First-principles data

r2SCAN+U+V (U and V by linear response) gives MnFeF6 (C2/c) (element: Mn) a maximum atomic moment m_max within r²SCAN+U+V of 4.05 μ_B.
r2SCAN+U+V (U and V by linear response) gives CoFe₂O₂F₄ (P4₂/mnm, no. 136) (element: Co) a maximum atomic moment m_max within r²SCAN+U+V of 3.96 μ_B.
r2SCAN+U+V (U and V by linear response) predicts that perovskite KCoF₃ (Pm3̄m, no. 221) (element: Co) has a maximum atomic moment m_max within r²SCAN+U+V of 2.65 μ_B.
r2SCAN+U+V (U and V by linear response) predicts that FeS2O6F2 (P-1) (element: Fe) has a maximum atomic moment m_max within r²SCAN+U+V of 3.54 μ_B.
r2SCAN+U+V (U and V by linear response) gives LiFePO4 (Pnma) (element: Fe) a maximum atomic moment m_max within r²SCAN+U+V of 3.49 μ_B.
r2SCAN+U+V (U and V by linear response) predicts that NaMnO2 (C2/c) (element: Mn) has a maximum atomic moment m_max within r²SCAN+U+V of 3.43 μ_B.
r2SCAN+U+V (U and V by linear response) predicts that KMn₂ScS₄ (P3̄m1, no. 164) (element: Mn) has a maximum atomic moment m_max within r²SCAN+U+V of 4.37 μ_B.
r2SCAN+U+V (U and V by linear response) predicts that CuNiF5 (C2) (element: Cu) has a maximum atomic moment m_max within r²SCAN+U+V of 1.73 μ_B.
r2SCAN+U+V (U and V by linear response) predicts that FrMnF3 (P63/mmc) (element: Mn) has a maximum atomic moment m_max within r²SCAN+U+V of 4.27 μ_B.
r2SCAN+U+V (U and V by linear response) gives HTT La₂NiO₄ (element: Ni) a maximum atomic moment m_max within r²SCAN+U+V of 1.69 μ_B.
r2SCAN+U+V (U and V by linear response) predicts that CuMn2F6 (P21/c) (element: Mn) has a maximum atomic moment m_max within r²SCAN+U+V of 4.18 μ_B.
r2SCAN+U+V (U and V by linear response) predicts that ordered Cs₀.₅Li₀.₅MnAs (P4/nmm, no. 129) (element: Mn) has a maximum atomic moment m_max within r²SCAN+U+V of 4.43 μ_B.